First-principles data

Cd7Se6Te (C2/m)
functional: GGA-PBEsol
enthalpy of formation: -0.43 eV atom⁻¹

MnNi2Bi (P4/mmm)
functional: GGA-PBEsol
remark: doubtful: it relaxed to a cell whose proportions differ from the given one's by over 8%
enthalpy of formation: 0.17 eV atom⁻¹

AmOI, freestanding sheet
functional: r2SCAN meta-GGA
enthalpy of formation: -2.62 eV atom⁻¹

MoV2Ge (Ama2)
functional: mBEEF
remark: doubtful: it includes the strain energy of another functional's geometry
enthalpy of formation: -0.39 eV atom⁻¹

Cd2HgZn2Te5 (R3m), R3m order with 10% unlike pairs
functional: SG4
remark: doubtful: it includes the strain energy of another functional's geometry
enthalpy of formation: -0.27 eV atom⁻¹

Si6H16O4P2 (P-1)
functional: rVV10
enthalpy of formation: -0.52 eV atom⁻¹

Al3Ga3N3P2As (P1)
functional: GGA-PBEsol
enthalpy of formation: -0.53 eV atom⁻¹

Sc6FeAl2 (P-62m)
functional: r2SCAN meta-GGA
enthalpy of formation: -0.21 eV atom⁻¹

Sr2BiTaO6 (Fm-3m)
functional: TPSS
enthalpy of formation: -2.47 eV atom⁻¹

Zr3Si5C8 (P3m1)
functional: HSE06 hybrid DFT
remark: doubtful: it includes the strain energy of another functional's geometry
enthalpy of formation: -0.05 eV atom⁻¹

L12 Ni3Ge
functional: MS-B86bl
enthalpy of formation: -0.33 eV atom⁻¹
lab value: formation enthalpy -117 kJ/mol

ordered Cd0.25Zn0.75O (R-3m)
functional: SevenNet-0+D3(BJ) (machine-learned potential)
enthalpy of formation: -1.30 eV atom⁻¹

PtPd2Al (Fmmm)
functional: TM
remark: doubtful: it includes the strain energy of another functional's geometry
enthalpy of formation: -0.63 eV atom⁻¹

CdGa4Sb4Se (R3m)
functional: WC
remark: doubtful: it includes the strain energy of another functional's geometry
enthalpy of formation: -0.20 eV atom⁻¹

PbPr2Sc2O7 (I4/mmm)
functional: BEEF-vdW
remark: doubtful: it includes the strain energy of another functional's geometry
enthalpy of formation: -3.05 eV atom⁻¹

HfNiGe (Pnma)
functional: MS-PBEl
remark: doubtful: it includes the strain energy of another functional's geometry
enthalpy of formation: -0.80 eV atom⁻¹

TaW3S7Te (P3m1)
functional: PET-OMat-S (machine-learned potential)
remark: doubtful: it includes the strain energy of another functional's geometry
enthalpy of formation: -0.74 eV atom⁻¹

Ti6NbAl5 (P2/m)
functional: r2SCAN meta-GGA
enthalpy of formation: -0.38 eV atom⁻¹

GaB5N3As3 (Cm)
functional: r2SCAN meta-GGA
enthalpy of formation: -0.27 eV atom⁻¹

Pt2CoAl2 (I4/mmm)
functional: r2SCAN+rVV10
enthalpy of formation: -0.59 eV atom⁻¹

MoRh3Co2 (P-6m2)
functional: PET-OMat-S (machine-learned potential)
enthalpy of formation: 0.00 eV atom⁻¹

TaTiNi2 (P4/mmm)
functional: GGA-PBEsol
enthalpy of formation: -0.22 eV atom⁻¹

Zr2FeSi2 (C2/m)
functional: MACE-MPA-0 (machine-learned potential)
enthalpy of formation: -0.84 eV atom⁻¹

Rb3CoH6 (Fm-3m)
functional: PET-OMat-S (machine-learned potential)
enthalpy of formation: -0.21 eV atom⁻¹